DFT results

Calculations on W2S3 [P21/m] (-0.5% biaxial strain in the (001) plane) with GGA-PBEsol yield an average volume per atom of 15.9 A^3/atom.

With r²SCAN, we obtain for MoCo4Al5 [P4/mmm] an average volume per atom of 12.0 A^3/atom.

With SevenNet-l3i5 (machine-learned potential), we obtain for Pb2V3O8 [C2/m] a lowest optical-branch frequency at the BZ center (negative for an imaginary mode) of 61.18 cm⁻¹.

With PBEsol+SOC, we obtain for Fe2AsTe [P63/mmc] a N(E) within ~0.2 eV of EF of 1.040 states/eV per atom, a highest spin magnetic moment among all atomic sites of 1.045 μ_B and a magnitude of the largest atomic orbital magnetic moment of 0.027 μ_B.

With HSEsol, we obtain for Ba4Mg4AsP3O2 [Amm2] a calculated energy gap of 0.93 eV.

With r²SCAN, we obtain for La5PSb4 [I4/mmm] ((001) in-plane biaxial strain of +2.4%) a N(E) within ~0.2 eV of EF of 0.065 states/eV per atom, an E(ε) − E(0) of 16.30 meV/atom and an average in-plane normal stress (+ tensile, − compressive) of 3.038 GPa.

Calculations on Ba2HFBr2 [P-4m2] with MVS yield an effective mass of electrons of 0.57 m0.

With vdW-DF3-opt2, we obtain for C3H3IN2O3 [P21/m] a calculated Eg^dir of 2.869 eV.

Calculations on BaMoS4 [I41/a] ((001) plane strained biaxially by +2.4%, remaining dimensions unchanged) with GGA-PBEsol yield a calculated Eg^dir of 1.094 eV.

With SevenNet-l3i5 (machine-learned potential), we obtain for GdAgO2 [P63/mmc] a stiffness matrix element C44 of 9.75 GPa and a VRH Poisson's ratio of 0.381.

With DFT-LDA, we obtain for TaRu3O8 [C2/m] (at p = 5 GPa) a calculated energy gap of 0.00 eV.

With GGA-PBEsol, we obtain for WTaCo3Ir [R3m] a heat of formation of -0.17 eV atom⁻¹.

Calculations on Fe2Pt3Cu2 [C2/m] with HSE yield an average volume per atom of 13.8 A^3/atom.

Calculations on CoCu6Al [P4/mmm] with PET-OMat-S (machine-learned potential) yield a heat of formation of -0.03 eV atom⁻¹.

Calculations on HfFe2Al [P4/mmm] (P4/mmm chemical order, 33% hetero-pairs) with TM (remark: doubtful) yield a spin polarization near the Fermi level of -23.00 %.

With HSE, we obtain for Cd2HgMgTe4 [Cm] a calculated energy gap of 1.33 eV.

Calculations on SrBi2PbO6 [R3] (on the lattice of SrBi2TiO6) with HSE06+BSE yield a ground-state direct-exciton binding energy of 0.648 eV, a lowest optically allowed excitonic transition energy of 2.586 eV and a lowest photon energy hν with α ≥ 10 μm⁻¹ of 2.759 eV.

With r²SCAN+D3(BJ), we obtain for AgC4P3 [Ima2] a heat of formation of 0.90 eV atom⁻¹.

Calculations on LaCuGe [P63/mmc] with GGA-PBEsol yield a N(E) within ~0.2 eV of EF of 0.343 states/eV per atom.

With GGA-PBEsol, we obtain for Fe2Ni [Immm] (+1% biaxial strain in the (010) plane) an average volume per atom of 11.1 A^3/atom.

Calculations on Xe [Fm-3m] (at p = 4 GPa) with r²SCAN+D3(BJ) yield a hole effective mass mh* harmonically averaged over directions of 0.816 m0.

With MACE-MPA-0 (machine-learned potential), we obtain for SrIr2SiGe [I4mm] a bulk modulus of 85 GPa.

With optB88-vdW, we obtain for PdIn5 [P4/mmm] a N(E) within ~0.2 eV of EF of 0.380 states/eV per atom.

With GGA-PBEsol, we obtain for MnCu2Ga [Fm-3m] (relaxed from Fm-3m) a net spin moment of 0.89 Bohr magnetons per atom.